{"formula": "LaNbO6Pb2", "sg": "#25", "xc": "GGA-PBEsol", "unit-cell edge length a [Å]": 3.957, "b [Å]": 7.949, "c lattice constant [Å]": 5.453, "ρ [g cm⁻³]": 7.185, "average distance from each atom to its closest neighbor [Å]": 2.078, "minimum first-shell coordination distance d_min of Pb [Å]": 2.297}